{"formula": "tetragonal AlAuPd2", "sg": "#123", "xc": "PET-OMAD-S (machine-learned potential)", "formation energy [eV atom⁻¹]": -0.6}
{"formula": "tetragonal AgAu4", "sg": "#139", "xc": "WC", "computed E_gap [eV]": 0.0}
{"formula": "Na2Ca2AsP", "sg": "P-4m2", "xc": "DFT-PBEsol", "elastic stiffness c44 [GPa]": 21.06, "Poisson's ratio (Hill)": 0.241, "isotropic aggregate V_P [km s⁻¹]": 5.289, "polycrystalline shear wave velocity [km s⁻¹]": 3.090, "Debye characteristic temperature from elastic data [K]": 343.8}
{"formula": "hexagonal Zr2HfN3", "sg": "#187", "xc": "DFT-r2SCAN", "formation energy [eV atom⁻¹]": -1.9}
{"formula": "tetragonal ZnCu2AsS4", "sg": "#121", "xc": "r2SCAN+SOC", "mean density of states in a window of roughly ±0.2 eV centred on E_F [states/eV per atom]": 0.376}
{"formula": "Al2Sc2Zr", "sg": "I4/mmm", "xc": "r2SCAN+SOC", "average volume per atom [A^3/atom]": 21}
{"formula": "rhombohedral GeSbS3", "sg": "#160", "xc": "SCAN+rVV10", "formation energy [eV atom⁻¹]": -0.2}
{"formula": "monoclinic Ti2ZrS5Se", "sg": "#8", "case": "on the lattice of ZrSn2S5Se", "xc": "DFT-r2SCAN", "computed E_gap [eV]": 0.7}